ScNbB2 (Pmc21)
functional: MACE-MPA-0 (machine-learned potential)
average volume per atom: 12 Å³ per atom

Ru₄Co₃ (No. 146), at p = 10 GPa
functional: DFT (PBE)
remark: doubtful
electronic DOS in a window of about ±0.2 eV centered on the Fermi energy: 1.342 states/eV per atom

Na2AuP (Cmcm), +0.5% uniaxial strain along [001]
functional: DFT (PBE)
strain-induced change in total energy: 0.010 meV atom⁻¹
longitudinal stress in uniaxial tension (+) or compression (−): 0.127 GPa

YBaCuFeO₅ (No. 99), +3% strain along the [001] axis, no transverse cell relaxation
functional: DFT-LDA
total magnetic moment per atom: 0.5 μB per atom